Simulation summary

Within r2SCAN+rVV10, OH adsorbed on bare Ir(111) (coverage 0.98 per nm², intact) is found to have a shortest bond from adsorbate O to surface Ir of 2.13 Å and a largest change in O-H bond length on adsorption of -0.003 Å.